DFT results

Fe4PtTi (space group F-43m, no. 216) was studied in r2SCAN, where its net magnetization equals 1.56 μ_B/atom.